Computed values

At the r2SCAN with spin–orbit coupling level, BaSr2As4 (Fdd2, orthorhombic) (remark: The undoped crystal's own electrons and holes change the coefficient by 10 μV/K or more up to 10¹⁸ per cm³ at 600 K and up to 10¹⁹ at 900 K, and the second set's often at heavier doping and lower temperature too. Those values, of which some even have their sign reversed, hang on the gap, and on giving electrons and holes the same relaxation time. r2SCAN usually makes a gap too narrow. HSE06 gives these bands a gap of 1.11 eV) shows a thermopower S (undoped, T = 600 K) of -444 uV/K and a thermopower S (undoped, T = 900 K) of -336 uV/K.

At the r²SCAN level, K3Nb(O2)4 (I-42m) shows a static dielectric constant of 10.4.

At the r2SCAN+U and HSE06 level, Cs2NaCrF6 (R-3m) shows a wavenumber of the most intense infrared band of 495 cm⁻¹, an intensity of the strongest IR band of 853 km/mol, a ΣI_IR of 2023 km/mol and a highest infrared-active longitudinal optical mode frequency of 572 cm⁻¹.

According to PBEsol+U, MnCrV4O12 (P1, triclinic) has a high-frequency dielectric constant of 6.85, a phonon contribution to the static permittivity of 6.20, a refractive index of 2.62, a Δn of 0.558, an optical reflectivity at photon energies below E_g of 0.200 and an electronic contribution to the polarizability of 38.4 Å³ per formula unit.